First-principles data

Q: What does DD-r²SCAN give for O on N's site next to Si on Al's site in wurtzite AlN in P63mc (in its lowest form at each charge) (remark: not checked against measurements)?
A: The Ω<sub>rel</sub> at q = 0 is 2.3 Å³, the dE_f/dε for biaxial strain in the (001) plane, tension positive, q = 0 is -51 meV/%, the minimum ∂E<sub>form</sub>/∂ε over orientations, uniaxial tension along [100] with lateral relaxation, charge state 0 is -50 meV/% and the strain derivative of the defect formation energy for uniaxial stress along [100] (tensile strain positive), charge state 0, maximum over defect orientations is 46 meV/%.

Q: What does PW6B95-D3(BJ)//ωB97X-D3(BJ) give for the reactant-complex minimum on the gas-phase potential energy surface for the oxidative addition MoCl<sub>4</sub> + H<sub>2</sub>O → MoH(OH)Cl<sub>4</sub> (triplet) (remark: not checked against measurements)?
A: The H − H(separated reactants) at 298 K is -57.5 kJ mol⁻¹.

Q: What does r²SCAN+rVV10 give for lone iron atom on a free-standing one-layer 1H-WS<sub>2</sub> membrane with a top-side S vacancy dimer (remark: not checked against measurements)?
A: The permeation barrier through the sheet from the upper side, relative to the adsorption site where the atom lands is 3.68 eV and the penetration barrier from below, relative to the landing site is 1.90 eV.

Task: estimate the LAK on r²SCAN geometries result for an O atom (neighbours In at 2.09 Å (which has 5 O), In at 2.19 Å (6 O), In at 2.27 Å (5 O), In at 2.27 Å (5 O); 2.54 Å from the defect) at an O vacancy (charge +1; the missing O was bonded to 3 In and 1 Zn; nearest metals In at 2.1 Å, In at 2.3 Å, Zn at 2.6 Å, In at 2.7 Å and Zn at 2.9 Å) in a-InGaZnO (In:Ga:Zn = 3:1:1) (remark: a learned potential made the glass; it may ionize in a larger cell; this form is never the stable one in HSE06).
Answer: s-orbital spin population in the atom's PAW sphere 0.006 electrons and α minus β p-electron population in the atom's PAW sphere 0.024 electrons

Q: What does one-shot HSE06 on r²SCAN+rVV10 orbitals and geometries give for a free-standing (-111) film of 5 cation layers cut from monoclinic (P21/c) Hf0.5Zr0.5O2 (Hf and Zr in alternate planes, 1×2 cell, bare) (remark: not checked against measurements; the k-mesh can miss a band edge)?
A: The depth of the bulk conduction band minimum below the mean vacuum level of the two faces is 2.50 eV.

Task: estimate the r2SCAN meta-GGA result for an O atom (neighbours Ga at 1.85 Å (which has 4 O), Zn at 1.91 Å (3 O), Ga at 1.92 Å (3 O); 3.11 Å from the defect) at an O vacancy holding two H (charge +1; as H2; the missing O was bonded to 1 Ga and 2 Zn; nearest metals Ga at 1.8 Å, Zn at 2.6 Å, Zn at 2.8 Å, In at 3.1 Å and Ga at 3.7 Å) in a-InGaZnO<sub>4</sub> (low density, 4.75 g/cc) (remark: not checked against measurements; a learned potential made the glass; the structure isn't a minimum in HSE06; this form is never the stable one in HSE06).
Answer: A<sub>iso</sub>(¹⁷O) -101 MHz, principal ¹⁷O hyperfine coupling constant of smallest magnitude -87.0 MHz, principal value of A(¹⁷O) with the second-largest magnitude -88.0 MHz and ¹⁷O HFC tensor principal value of greatest magnitude -128 MHz

Q: What does PBEsol on rescaled r²SCAN geometries give for a free-standing (101) slab, 0.59 nm thick, of tetragonal tungsten disilicide in I4/mmm (6 atomic layers, both faces Si-terminated and cut 0.99 Å above the next W layer) (remark: this method missed its lab check on elements' work functions)?
A: The WF is 5.02 eV.

Task: estimate the ωB97M-V/C-PCM//B3LYP-D4 result for OH⁻-induced Si–O scission of SiF<sub>3</sub>-OSi(NH<sub>2</sub>)<sub>3</sub> (SiON cluster model) in water (3 further explicit waters, etchant at 1 mol/L, an alternative to the lowest path found, associative path) (remark: this method missed its lab check).
Answer: maximum Gibbs energy rise from the reactants or any minimum to a later transition state at 25 °C 61.7 kJ mol⁻¹

Task: estimate the HSE06 on r²SCAN+rVV10 geometries result for B-doped wurtzite Al<sub>0.75</sub>Sc<sub>0.25</sub>N with B on 8.33% of cation sites ((0001) film at -2% biaxial strain, one quasi-random Al32Sc12B4N48 cell) (remark: this method missed its lab check).
Answer: calculated band-gap energy (counting any defect levels) 3.6 eV

Task: estimate the r²SCAN+rVV10//rev-vdW-DF2 result for the reaction HCN* → CN* + H* on Ru(10-15) (remark: not checked against measurements).
Answer: energy change of the surface reaction, each species adsorbed on its own -0.48 eV

Q: What does rev-vdW-DF2//r²SCAN+rVV10 give for adsorption structure of SiCl<sub>4</sub> on bare, non-hydroxylated m-ZrO<sub>2</sub>(001) (coverage 0.93 per nm², reacted: split into SiCl3 (on O and Zr) and Cl (on Zr), 1 Si-Cl bond opened) (remark: not checked against measurements; the surface is metastable, as it has a lower form; other products may be lower)?
A: The reaction energy for chemisorption from the gas, with reaction at the surface (negative = exothermic) is -2.94 eV.

Task: estimate the r²SCAN on r²SCAN+rVV10 geometries result for the reaction P=O + H2O → P(OH)-OH of one molecule with one P=O bond in glassy phosphosilicate network of composition Si<sub>32</sub>P<sub>4</sub>O<sub>74</sub> with 0.125 P atoms per Si (at one 1.45 Å bond picked for a low transition state, with the attacked P bonded to 4 O, and the double bond's O to 1 P) (remark: the same calculation in r2SCAN+rVV10 missed its lab check on reaction energies; the glass is a bond-switching model).
Answer: product-state energy with the free molecule plus empty glass as the zero of energy (negative = more stable) 0.06 eV

Q: What does rev-vdW-DF2 give for MoHCp adsorbed on Mo/Si-terminated tetragonal MoSi2(110)?
A: The d(Mo–H) in the adsorbate is 1.88 Å.

Q: What does PBEsol on r²SCAN geometries give for interstitial Al in a-SiCN:H with 21 at.% H (charge 0, mean over cells' lowest sites) (remark: not checked against measurements; the glass is a bond-switching model; the guest binds to a flaw of the glass in some cells; an electronic state is unsure)?
A: The solution energy relative to bulk Al is -1.81 eV and the E<sub>sol</sub> (ref. free Al atom) is -5.62 eV.

Q: What does transition-state theory on rev-vdW-DF2//r²SCAN+rVV10 give for (ethylcyclopentadienyl)(pyrrolyl)ruthenium adsorbed on W native oxide, modeled as a-WO<sub>3</sub> with 4.1 OH/nm² (1.46 nm² cell) (remark: not checked against measurements; one patch of a glass that a learned potential made)?
A: The k<sub>B</sub> T² d ln k<sub>des</sub>/dT for molecular desorption at 250 °C is 1.20 eV, the log10 of the rate constant for non-dissociative desorption in s⁻¹ at 150 °C is 4.5, the log10 of the rate constant for non-dissociative desorption in s⁻¹ at 250 °C is 7.2, the log10 of the rate constant for non-dissociative desorption in s⁻¹ at 350 °C is 9.1 and the log10 of the rate constant for non-dissociative desorption in s⁻¹ at 450 °C is 10.4.

Task: estimate the ωB97M-V//ωB97X-D3(BJ) result for the process SF<sub>2</sub>(g) + e⁻ → SF(g) + F⁺(g) + 2e⁻ (remark: not checked against measurements).
Answer: reaction threshold energy from thermochemistry at 0 K 21.32 eV

Task: estimate the transition-state theory on ωB97M-V//r²SCAN+rVV10 result for the reaction N-H* + MoO2Cl2 → N-MoO2Cl* + HCl at a full inhibitor layer of benzenethiol (bound by PhSH + NH2* → C6H5S* + NH3; 3.4 per nm²), less one molecule per cell, on amorphous Si3N4 with 4.3 NH2 and 4.3 NH per nm² (1.16 nm² cell, gas at 10 Pa) (remark: not checked against measurements; its edge-sharing tetrahedra may be unusually reactive; one patch of a glass that a learned potential made; other bonds change too; the slab has a lower form; with estimated vibrations).
Answer: log10(net TOF / s⁻¹) at 250 °C, without competing reactions -4.2, log10(net TOF / s⁻¹) at 400 °C, without competing reactions -3.3 and log10(net TOF / s⁻¹) at 550 °C, without competing reactions -2.7

Q: What does PBE0-D3(BJ)//ωB97X-D3(BJ) give for gaseous RhF(NH2)⁺ (triplet, cation of: amidofluororhodium) (remark: a ground state's spin is unsure)?
A: The electronic spin-state splitting E<sub>quintet</sub> − E<sub>triplet</sub> is 0.24 eV.

Q: What does HSE06 on r²SCAN+rVV10 geometries give for zinc blende AlN with Ca on 4.17% of the cation sites and V on 2.08% of the cation sites (stress-free, one quasi-random Al45Ca2VN48 cell) (remark: not checked against measurements)?
A: The relative energy with respect to the wurtzite phase is 69.4 meV per formula unit.

Q: What does r²SCAN+rVV10 give for hydroxylated wurtzite ZnO(10-10) with 3.0 terminal OH, 3.0 bridging OH and 3.0 H<sub>2</sub>O per nm², with H<sub>2</sub>S adsorbed (coverage 0.75 per nm², intact) (remark: at best metastable, as a reacted form is lower in r2SCAN+rVV10)?
A: The adsorbate net charge from Bader analysis is 0.01 e and the ΔE<sub>vac</sub> on adsorption is 0.16 eV.

Task: estimate the r²SCAN-D4//ωB97X-D3(BJ) result for gaseous SiCpMe2 (name: (cyclopentadienyl)dimethylsilicon) (remark: not checked against measurements).
Answer: VIE 7.11 eV, adiabatic ionisation energy 5.51 eV, vertical EA 0.48 eV, AEA 1.13 eV and vertical detachment energy of the anion 1.73 eV

Q: What does RPBE//rev-vdW-DF2 give for Al(C<sub>2</sub>H<sub>5</sub>)<sub>2</sub>* + CuCl* -> Al(C<sub>2</sub>H<sub>5</sub>)<sub>2</sub>Cl* + Cu* on Al-terminated θ-CuAl<sub>2</sub> (001)?
A: The E<sub>TS</sub> − E<sub>IS</sub>, with the reactants adsorbed separately as the initial state is 0.50 eV.

Q: What does HSE06 on r²SCAN geometries give for an O atom (bonded to 1 Ga and 2 Zn; 3.29 Å from the defect) at an O vacancy holding one H (charge +1; as H on metal; the missing O was bonded to 2 In and 2 Zn; nearest metals In at 1.9 Å, Zn at 2.5 Å, In at 2.6 Å, Zn at 3.0 Å and Zn at 3.4 Å) in amorphous In-Ga-Zn oxide (In:Ga:Zn = 1:1:2) (remark: such values missed their lab check; a learned potential made the glass)?
A: The electric quadrupole coupling constant C_Q of the O-17 nucleus is 4.98 MHz.

Task: estimate the DFT (PBEsol) result for wurtzite AlN with As on 4.17% of the anion sites (stress-free, Al48N46As2 cell) (remark: the same calculation in r2SCAN+rVV10 missed its lab check).
Answer: squared thickness-mode coupling factor k_t² 6.3 %

Task: estimate the HSE06 hybrid DFT result for F_O in amorphous In-Ga-Zn-O (In:Ga:Zn = 2:2:1) (at an O site originally bonded to In at 2.04 Å, In at 2.06 Å, In at 2.07 Å) (remark: a learned potential made the glass; not checked against measurements; one site in one model).
Answer: transition level (+/−) below E<sub>c</sub> -0.68 eV

Q: What does PBE0-D3(BJ)/SMD//B3LYP-D4 with no outer waters give for the aqueous equilibrium [Ru(H2O)6]³⁺ + C2H3O2⁻ ⇌ [Ru(C2H3O2)(H2O)5]²⁺ + H2O (ligand, in any protonation state: acetate) (remark: the same calculation in ωB97M-V/SMD missed its lab check; the method's mean absolute error on like measurements is 8.8 log units)?
A: The log₁₀ K<sub>bind</sub> (25 °C) is 17.4.

Q: What does harmonic transition-state theory on RPBE//rev-vdW-DF2 give for the surface reaction CN* → C* + N* over the Si-terminated (111) plane of NiSi<sub>2</sub> (remark: the surface itself rearranges; a much lower path may exist)?
A: The log10(k<sub>1</sub>/s⁻¹), forward step, T = 200 °C is -22.2, the log10(k<sub>1</sub>/s⁻¹), forward step, T = 300 °C is -16.4 and the log10(k<sub>1</sub>/s⁻¹), forward step, T = 400 °C is -12.3.

Q: What does scalar-relativistic r²SCAN give for an isolated system of one neutral helium atom and one neutral silver atom (lowest electronic state found, relative to the separate atoms) (remark: not checked against measurements)?
A: The energy relative to the separated atoms at R = 0.3 Å is 829.3 eV, the energy relative to the separated atoms at R = 0.35 Å is 573.1 eV, the energy relative to the separated atoms at R = 0.4 Å is 402.7 eV, the energy relative to the separated atoms at R = 0.45 Å is 288.3 eV, the energy relative to the separated atoms at R = 0.5 Å is 210.4 eV and the energy relative to the separated atoms at R = 0.6 Å is 118.5 eV.

Task: estimate the r²SCAN+rVV10 result for the reaction NH2* + BuSH → SBu* + NH3 (BuSH = butanethiol) on α-cristobalite SiO<sub>2</sub>(101) surface with 4.9 NH<sub>2</sub> groups per nm² (1.63 nm² cell) (remark: the slab has a lower form; the surface is metastable, as it has a lower form).
Answer: QTAIM charge of the reacting Si atom at the transition state 3.30 e, QTAIM charge of the reacting N atom at the transition state -1.49 e, QTAIM charge of the reacting S atom at the transition state -0.65 e and QTAIM charge of the reacting H atom at the transition state 0.47 e

Q: What does LAK on r²SCAN geometries give for an O atom (bonded to 3 In; 3.57 Å from the defect) at an O vacancy (charge 0; the missing O was bonded to 1 In and 2 Ga; nearest metals Ga at 1.5 Å, Ga at 1.5 Å, In at 2.3 Å, Ga at 2.7 Å and Ga at 3.5 Å) in a-InGaZnO (In:Ga:Zn = 2:3:1) (remark: such values missed their lab check; a learned potential made the glass)?
A: The electric quadrupole coupling constant C_Q of the O-17 nucleus is 3.17 MHz.

Q: What does PBE0-D3(BJ)//ωB97X-D3(BJ) give for the gas-phase dissociative ionization e⁻ + TeMe(NHMe) → Te(NHMe)⁺ + CH3 + 2 e⁻ (remark: not checked against measurements; a ground state's spin is unsure)?
A: The reaction threshold energy from thermochemistry at 0 K is 9.85 eV.

Q: What does ωB97M-V without VV10//ωB97X-D3(BJ) give for gaseous BN (name: boron mononitride) (remark: not checked against measurements)?
A: The α<sub>iso</sub> (static, electronic) is 3.40 Å³.